* Pt4GeSi (space group P-6m2), at 6 GPa: DFT (PBE) atomic volume 15.1 Å^3/atom
* PtNiAl3 (space group P3m1), +3% equibiaxial strain in (0001): MACE-MPA-0 (machine-learned potential) atomic volume 15.8 Å^3/atom
* Sr2HfTiN4 (space group C2/m): SevenNet-l3i5 (machine-learned potential) softest optical mode frequency at q = 0 (negative if unstable) -187.9 cm⁻¹
* CsVO2 (space group Cmce): r2SCAN meta-GGA net spin moment 0.50 Bohr magnetons per atom
* Sb2Se3 (antimony selenide) (space group C2/m): PBE+D3(BJ) density ρ 6.110 g/cm3, mean nearest-neighbor separation 2.667 Å, lattice parameter along the a axis 14.39 Å, cell length b 3.962 Å, lattice constant c 9.190 Å, ∠(a, c) of the conventional cell 94.77 degrees; vs measured: Sb2Se3 (orthorhombic, Pnma): density 5.81 g/cm³ (298 K)
* Hf2ZrSi3N8 (space group P1): MACE-MPA-0 (machine-learned potential) atomic volume 11.7 Å^3/atom
* Na5VO5 (space group C2/c): r2SCAN meta-GGA highest spin magnetic moment among all atomic sites 0.000 μ_B
* In2GaAlS6 (space group P-6m2): HSE06@PBE calculated bandgap energy 1.30 eV
* hcp gold, (11-20) in-plane biaxial strain of +1%, no out-of-plane cell relaxation: DFT (PBE) ΔE vs. the undeformed cell 2.684 meV per atom, half-trace of the in-plane stress tensor (compression negative) 2.452 GPa
* KLaSn2O6 (space group I-42m): DFT (PBEsol) density ρ 6.413 g/cm3, mean nearest-neighbor separation 2.166 Å, lattice parameter along the a axis 5.658 Å, lattice constant c 8.274 Å, average distance from the Sn site to its 6 nearest neighbors 2.064 Å
* Ti2Ag (space group I4/mmm), +2% biaxial strain in the (001) plane: DFT (PBE) DOS near EF (about ±0.2 eV) 0.566 states/eV per atom, mean Fermi speed 3.733 10⁵ m/s
* L12 Fe3Pt (space group Pm-3m), +2% biaxial strain in the (001) plane: CHGNet 0.3.0 (machine-learned potential) ΔE vs. the undeformed cell 0.635 meV per atom, half-trace of the in-plane stress tensor (compression negative) 0.261 GPa
* Ga3AlN4 (space group C2/m): WC calculated bandgap energy 0.86 eV; vs measured: Al0.25Ga0.75N (alloy): optical gap 4.2 eV (film, nanostructure, 10 K, approximate absorption edge, waveguide layer in GaN quantum dot heterostructure, photoluminescence excitation)
* Fe3CoNi2 (space group P4/mmm), +1% equibiaxial strain in (001): DFT (PBE) atomic volume 11.4 Å^3/atom
* InAlO2 (space group P4/mmm): r2SCAN+D4 DOS near EF (about ±0.2 eV) 0.194 states/eV per atom, mean Fermi speed 3.516 10⁵ m/s
* Li2NbBiO6 (space group R3), -1% strain applied along the [0001] axis: HSE06@PBE calculated minimum vertical band gap 3.116 eV